Calculated properties

triclinic Hf3ZrO8 (hafnium zirconium oxide) (space group No. 1) by crystal optics for second-harmonic generation (r2SCAN's bands, shifted to HSE06's gap) → shortest phase-matched harmonic 435 nm, birefringence at 1064 nm 0.049, walk-off of the best phase-matched direction at 1064 nm 1.0 degrees